According to RPBE//rev-vdW-DF2, the reaction CH2C(CH)CH2* + O* → CH2C(C)CH2* + OH* on Ru(10-11) (remark: not checked against measurements) has a reaction energy (each species adsorbed separately) of 0.01 eV.